formula, space group, case, method, remark, result
C8H6N2O2Se4, P-1, -0.8% biaxial strain in the (100) plane, r²SCAN+D3(BJ), doubtful, lattice parameter a 4.738 angstrom
AuInPdZr, "F-43m, cubic", -, rev-vdW-DF2, -, volume per atom 18.6 Å^3/atom
BiCu2LaO4, "P-3m1, trigonal", using the LaYCu2O4 cell parameters, GAM, -, electron band mass 0.86 mₑ
Nb2Si2Ti, "P4/mbm, tetragonal", (001) in-plane biaxial strain of -2.25%, PET-OMat-S (machine-learned potential), -, E_strain 16.82 meV per atom; half-trace of the in-plane stress tensor (compression negative) -7.737 GPa
C6H6BrN, "P21/m, monoclinic", at a pressure of 3 GPa, r²SCAN+D3(BJ), -, theoretical smallest direct gap 3.870 eV
C12H12N2Te2, "P-1, triclinic", -, r²SCAN+D3(BJ)-ATM, -, electron band mass 1.30 mₑ
Hf3Si4Ta3, "Amm2, orthorhombic", -, r2SCAN, -, lattice parameter a 3.641 angstrom; b lattice parameter 9.592 angstrom; c 9.539 angstrom; crystal density 11.87 g/cm3; avg. NN distance rNN 2.550 angstrom; shortest Ta–X distance (X in the first shell) 2.614 angstrom
AlCaIrZr, "F-43m, cubic", -, mTASK, -, electron band mass 0.30 mₑ
Br2Cl4CsRbRh, "I-4m2, tetragonal", -, PBEsol, -, elastic stiffness c13 10.47 GPa; elastic stiffness c33 15.86 GPa; elastic stiffness c44 8.44 GPa; highest spin moment of any atom 0.523 μ_B; Poisson's ratio (Voigt–Reuss–Hill average) 0.301; longitudinal wave speed cL in a polycrystal 2.294 km/s
CoNb2Ru5Ta2, "P-1, triclinic", -, HSE06, doubtful: it includes the strain energy of another functional's geometry, E_form -0.36 eV/atom
CH6F6N3As, "R-3m, rhombohedral", -, HISS, -, theoretical smallest direct gap 6.296 eV
AuRuTi4, "P4/mmm, tetragonal", -, OFR2, -, N(E) within ~0.2 eV of EF 0.606 states/eV per atom